Computed values

crystal; symmetry; theory; result
Mo3Ti; Pm-3n, no. 223; DFT-PBE; bulk modulus B 213 GPa
CdZnO2; Pmc2_1, no. 26; B3LYP; calculated bandgap 1.9 eV